DFT results

When a disordered solid solution of W0.476Mo0.524Si2 (I4/mmm) is calculated with r2SCAN meta-GGA, the formation energy from the elements is -0.4 eV atom⁻¹.
When chalcopyrite SnZnN2 is calculated with r2SCAN meta-GGA, the formation energy from the elements is -0.1 eV atom⁻¹.